DFT results

At the PBEsol level, Cu/Co$_{1}$/Ni$_{3}$/Co$_{1}$/Rh$_{1}$/Ag$_{1}$/Zn$_{1}$ (ε = +2%) shows a strain energy of magnet and cap of 2.24 J/m².

According to PBEsol, Pt/Co3/Rh1/Zn1 at −2% strain has a strain energy of magnet and cap of 1.97 J/m².

According to PBEsol, Rh/Co1/Ni2/Re1/Ag2 at +1.5% strain has a strain energy of magnet and cap of 2.25 J/m².

At the PBEsol level, the Pt/Co$_{3}$/Re$_{1}$/Pd$_{1}$ stack under −2% strain shows a strain energy of magnet and cap of 1.95 J/m².

According to PBEsol, the Rh/Ni$_{1}$/Co$_{3}$/Ir$_{2}$/Zn$_{1}$ multilayer under −1.5% strain has a strain energy of magnet and cap of 1.82 J/m².

According to PBEsol, the Pt/Ni$_{1}$/Co$_{3}$/Pt$_{1}$/Zn$_{1}$ multilayer under −2.5% strain has a strain energy of magnet and cap of 2.42 J/m².

At the PBEsol level, Pt/Ni1/Co3/Zn1 at −2.5% strain shows a strain energy of magnet and cap of 2.36 J/m².

According to PBEsol, the Ru/Co$_{3}$/Rh$_{1}$/Ag$_{2}$ heterostructure has a strain energy of magnet and cap of 2.22 J/m².

According to PBEsol, Os/Co$_{2}$/Re$_{1}$ (ε = −0.8%) has a strain energy of magnet and cap of 1.29 J/m².